At the rev-vdW-DF2 level, Sr3Ir in Cmcm shows an exfoliation energy normalised by in-plane area of 42.3 meV/Å².